Computed values

* KGaS2 (space group I4/mcm): r²SCAN static dielectric constant 7.7
* CuHg2GaTe3S (space group P1): r²SCAN highest zone-centre vibration of the computed cell 311.2 cm⁻¹, energy of mixing from CuHg2GaTe4 and CuHg2GaS4 in the I-4 structure 18.45 meV/atom
* ordered Cs0.5Na0.5MgSb (space group P4mm): M05-2X computed band gap 3.42 eV
* Ag2PdSc3 (space group P4/mmm): LDA density of states within about 0.2 eV of the Fermi level 0.863 states/eV per atom
* Pd3Au (space group I4/mmm), -1.5% biaxial strain in the (100) plane: r2SCAN+D3(BJ) density of states within about 0.2 eV of the Fermi level 1.436 states/eV per atom, mean Fermi velocity 2.537 10⁵ m/s, energy relative to the unstrained cell 2.103 meV/atom, mean in-plane stress, positive in tension -1.598 GPa
* WC-type NbN (space group P-6m2), +2.4% shear strain between [11-20] and [0001]: SOGGA (remark: without LO-TO splitting) highest zone-center phonon 576 cm⁻¹
* ilmenite-type O3TiZn (space group R-3), (0001) biaxial strain, ε∥ = +2.4%, ε⊥ = 0: r²SCAN energy relative to the unstrained cell 18.37 meV/atom, mean in-plane stress, positive in tension 11.30 GPa
* Mg2O6ScTa (space group R3), (0001)-plane biaxial strain: +1.5%: AM05 computed smallest direct gap 4.463 eV
* Na2LiCe3S6 (space group C2/m): r²SCAN volume 24.2 Å³ per atom
* Tl2PBi (space group I-42d): MACE-MPA-0 (machine-learned potential) shear modulus (Hill average) 8.03 GPa, Young's modulus (Hill average) 22.40 GPa, elastic constant C11 45.93 GPa, elastic constant C12 32.45 GPa, elastic constant C13 30.36 GPa, elastic constant C33 40.25 GPa
* BrClILi3 (space group Cc), (100)-plane biaxial strain: -1.5%: HSE06 computed smallest direct gap 5.475 eV
* ScSbSe3 (space group P21/m), +2% uniaxial strain along [100], other dimensions held: PET-OMAD-S+D3(BJ) (machine-learned potential) energy relative to the unstrained cell 2.437 meV/atom, uniaxial stress, positive in tension 1.597 GPa
* ordered Ge0.25Si0.75O2 (space group C2/m): GGA-PBEsol computed band gap 3.86 eV
* Mo3Nb5 (space group P4/mmm), (100)-plane biaxial strain: -2%: r²SCAN (remark: without LO-TO splitting) highest zone-center phonon 262 cm⁻¹
* LaO3Y (space group P2/m): SevenNet-l3i5 (machine-learned potential) formation energy -3.44 eV per atom
* AgGa3Sr2 (space group Pmm2): GGA-PBEsol formation energy -0.43 eV per atom